When Ni3Ti-type Pt3Zr (r²SCAN geometry) is calculated with DFT (PBEsol), the ballistic conductance per area (across the (0001) plane) is 0.155 ×10¹⁵ S/m², the ballistic conductance per area (across the (10-10) plane) is 0.0927 ×10¹⁵ S/m², the ballistic conductance per area (across the (11-20) plane) is 0.0926 ×10¹⁵ S/m² and the ballistic conductance per area (across the (10-11) plane) is 0.109 ×10¹⁵ S/m². When a Zn atom (bonded to 4 O; 3.75 Å from the defect) at an O vacancy holding one H (charge +1; as H on metal; the missing O was bonded to 1 In, 1 Ga and 1 Zn; nearest metals In at 1.9 Å, Ga at 2.3 Å, Zn at 2.4 Å, In at 2.8 Å and In at 3.4 Å) in non-crystalline InGaZnO4 is calculated with r2SCAN meta-GGA (remark: such values missed their lab check; a learned potential made the glass), the quadrupole coupling C_Q of ⁶⁷Zn is 18.5 MHz and the field-gradient asymmetry η is 0.29. We ran B2GP-PLYP-D3(BJ)//ωB97X-D3(BJ) on gaseous AlCl(OSiMe3) (name: chloro(trimethylsiloxo)aluminium) (remark: not checked against measurements) and found that its vertical ionization energy is 8.39 eV, its adiabatic ionization energy (the cation is rearranged) is 6.80 eV, its vertical electron affinity is 1.41 eV, its adiabatic electron affinity is 1.97 eV and its anion vertical detachment energy is 2.54 eV. When a Zn atom (bonded to 3 O; to 4 O without the defect; 2.50 Å from the defect) at an O vacancy holding one H (charge +1; as H on metal; the missing O was bonded to 1 In and 3 Zn; nearest metals Zn at 1.8 Å, In at 2.1 Å, Zn at 2.3 Å, Zn at 2.5 Å and Zn at 3.6 Å) in amorphous In-Ga-Zn-O (In:Ga:Zn = 1:1:2) is calculated with r2SCAN meta-GGA (remark: not checked against measurements; a learned potential made the glass; without the cell's charged background, about 0.2 eV higher per unit of positive charge; with the core hole its sign may differ), the initial-state Zn 1s binding-energy shift (relative to its element's mean in the defect-free film) is 1.04 eV and the initial-state Zn 1s binding-energy shift (relative to the same atom without the defect) is 0.94 eV. We ran transition-state theory on optB88-vdW//r2SCAN+rVV10 on the reaction Hf(NMe2)4 → C8H23HfN4* + H* (by C-H scission; Hf(NMe2)4 = tetrakis(dimethylamido)hafnium) at a full inhibitor layer of benzotriazole (bound by benzotriazole → C6H4N3* + ½ H2; 4.7 per nm²), less one molecule per cell, on Cu(111) (clean surface) (10 Pa gas pressure, 1.48 nm² cell) (remark: not checked against measurements; the inhibitors move aside, over an unknown barrier; with estimated vibrations) and found that its Arrhenius activation energy of the reaction from the adsorbed state (250 °C) is 1.51 eV, its log10 of the rate constant of the reaction from the adsorbed state in s⁻¹ (250 °C) is -4.6, its log10 of the reverse rate constant in s⁻¹ (250 °C) is 1.6 and its log10 of the reaction probability per collision (250 °C) is -16.2. We ran r2SCAN meta-GGA on an O atom (bonded to 3 Ga; 2.31 Å from the defect) at an O vacancy (charge +2; the missing O was bonded to 4 Ga; nearest metals Ga at 1.9 Å, Ga at 2.1 Å, Ga at 2.2 Å, Ga at 2.4 Å and Ga at 3.6 Å) in a-Ga-Zn-O (cation ratio Ga:Zn = 5:1) (remark: not checked against measurements; a learned potential made the glass; without the cell's charged background, about 0.2 eV higher per unit of positive charge; with the core hole its sign may differ) and found that its initial-state O 1s binding-energy shift (relative to its element's mean in the defect-free film) is 0.66 eV and its initial-state O 1s binding-energy shift (relative to the same atom without the defect) is 0.66 eV. When gaseous SnCl3(OCH2CF3)⁻ (doublet, anion of: trichloro(2,2,2-trifluoroethoxo)tin) is calculated with ωB97X-D3(BJ), the zero-point energy is 1.362 eV. When an unsupported 6-cation-layer ZrO2 (110) slab cleaved from the tetragonal P42/nmc phase (H2O adsorbed on both surfaces at 4 per 26 Å² each, indexed to lattice parameters 3.6, 3.6 and 5.2 Å) is calculated with r2SCAN+rVV10 (remark: not checked against measurements; some molecules are loosely bound and turn easily; sensitive to the arrangement of H; the k-mesh can miss a band edge), the electron affinity (from the bulk band edge, mean of both faces) is 2.13 eV.